DFT results

RbTcO3 (P-1, triclinic) / DFT (r2SCAN) / average Bader charge of Rb 0.90 e / average Bader charge of Tc 2.09 e / average Bader charge of O -1.00 e
Ag2Zr(PO4)2 (P-3, trigonal) / DFT (r2SCAN) / average Bader charge of Ag 0.76 e / average Bader charge of Zr 2.80 e / average Bader charge of P 3.88 e / average Bader charge of O -1.51 e